First-principles data

compound, symmetry, case, functional, strain energy per atom [meV/atom], mean in-plane stress (negative in compression) [GPa]
CrMn2Ni3P3, Amm2, -1% biaxial strain in the (010) plane, PET-OMat-S (machine-learned potential), 1.797, -2.509